DFT results

With r2SCAN, we obtain for CuRu2S2Cl [I4/mmm] a bulk elastic modulus of 105 GPa.

Calculations on Hf4N5Rb [R-3m] with PBEsol yield a density ρ of 11.09 g/cc, a ΔE vs. competing phases of 21 meV per atom and a density of states at the Fermi energy of 0.18 per eV per atom.

With G₀W₀@r2SCAN, we obtain for Ca5(PO4)3Br [P63/m] (start: r²SCAN) a minimum direct G0W0 band gap (r2SCAN starting point) of 7.71 eV and a r2SCAN-based G0W0 direct–fundamental gap difference of 0.00 eV.

Calculations on NaCaPr6Ni16In16 [C2/m] with PBEsol yield an E_f of -0.31 eV atom⁻¹.

Calculations on Be2Sc [Fd-3m] with r2SCAN yield a magnetic moment per atom of 0.00 μB/atom.

Calculations on a (10-12)-oriented BHf2N surface [P63/mmc] with r2SCAN yield a specific surface energy of 2.39 J/m2.

With r2SCAN, we obtain for CaO3Rh [I4/m] an average surface energy γ_avg of the Wulff particle of 1.33 J/m2, a percentage of total facet area from the dominant form in the equilibrium morphology of 35 %, a Wulff shape flatness of 1, an elongation of the crystal's equilibrium form of 1.16, a sphericity of the Wulff shape of 0.94 and a formation energy at a particle size of 5 nm of -1.790 eV atom⁻¹.

Calculations on CsLaTe2 [C2/m] with r2SCAN+rVV10 yield a density ρ of 5.14 g/cc, a ΔE vs. competing phases of 38 meV per atom and a cohesive energy per atom of 4.22 eV atom⁻¹.

Calculations on InN2Ti2 [P4/nmm] with r2SCAN yield a density ρ of 5.99 g/cc, a cohesive energy per atom of 5.69 eV atom⁻¹ and a density of states at the Fermi energy of 0.423 per eV per atom.

With r2SCAN, we obtain for Os3WZr3 [R-3] a shear modulus of 110 GPa and a Young's modulus of 284 GPa.

With r2SCAN, we obtain for Al4CdP4Se [R3m] a magnetic moment per atom of 0.00 μB/atom.

With r2SCAN+U, we obtain for MgMo2O5 [Cmcm] a magnetic moment per atom of 0.00 μB/atom.

Calculations on Ca3(AsO4)2 [R-3m] with r2SCAN yield a magnetic moment per atom of 0.00 μB/atom.

With r2SCAN, we obtain for GaGe2Ni6Sb [Pmc21] an E_f of -0.27 eV atom⁻¹.

With r2SCAN, we obtain for As3Pd [Im-3] an E_f of -0.21 eV atom⁻¹.

Calculations on BiTe2ThY [R3m] with r2SCAN+D4 yield a density ρ of 7.06 g/cc and a ΔE vs. competing phases of 108 meV per atom.